crystal; symmetry; method; G0W0 band narrowing at the Fermi level (r2SCAN starting point) [%]; occupied bandwidth from G₀W₀ on top of r²SCAN [eV]; G0W0 quasiparticle weight at the Fermi level (r2SCAN starting point)
SbTeSe4; P2/m; G₀W₀@r2SCAN; -3; 6.24; 0.671
tetragonal Hg2SeS; P-4m2, no. 115; G₀W₀@r2SCAN; -14; 7.78; 0.678